DFT results

rutile-phase TiO2 containing 1 W in place of Ti and 2 N in place of O per 16 formula units, lowest-energy ordering among those sampled, stress-free, SG Fmm2, parent rutile axes labelled so that a ≤ b | PBEsol on r2SCAN+rVV10 geometries (remark: this method missed its lab check) | optical permittivity along a 7.71 | optical permittivity along b 7.71 | optical permittivity along c 9.04
RP-structured Sr5Ti4O13, (001) film clamped to the lattice of LaNiO3, space group Ccce, the ideal Ruddlesden-Popper cell's axes a ≤ b | GGA-PBEsol (remark: the same calculation in PBEsol on the r2SCAN+rVV10 structure missed its lab check) | optical permittivity along a 5.92 | optical permittivity along b 5.92 | optical permittivity along c 5.60
anatase TiO2 co-doped with 2 In and 1 W on Ti sites per 16 formula units, minimum-energy configuration among those examined, symmetry C2, at zero applied stress, ideal anatase axes ordered a ≤ b | GGA-PBEsol (remark: the same calculation in PBEsol on the r2SCAN+rVV10 structure missed its lab check) | optical permittivity along a 6.30 | optical permittivity along b 6.30 | optical permittivity along c 5.81
rutile TiO2 with 3 substitutional B_Ti and 1 interstitial B in 12 formula units, lowest-energy arrangement identified, zero stress, space group P1, ideal rutile cell setting with a ≤ b | LDA (remark: the same calculation in PBEsol on the r2SCAN+rVV10 structure missed its lab check; the rutile cell is partly reconstructed; the rutile cell can't hold a distortion that may lower it) | optical permittivity along a 5.93 | optical permittivity along b 5.64 | optical permittivity along c 6.47